Q: What does HSE give for ZrTa$_{2}$Se$_{4}$Te$_{2}$ (space group P3m1)?
A: The density of states within about 0.2 eV of the Fermi level is 0.418 states/eV per atom.

Task: estimate the r2SCAN+SOC result for V2GaSi (space group P63/mmc).
Answer: density of states within about 0.2 eV of the Fermi level 0.848 states/eV per atom

Q: What does r2SCAN+rVV10 give for CeNi (space group Cmcm) (+1% uniaxial strain along [010])?
A: The density of states within about 0.2 eV of the Fermi level is 2.070 states/eV per atom and the mean Fermi velocity is 1.607 10⁵ m/s.

Task: estimate the GGA-PBEsol result for Hf$_{5}$Pb (space group Cmmm) (on the lattice of Nb5Pb).
Answer: density of states within about 0.2 eV of the Fermi level 1.193 states/eV per atom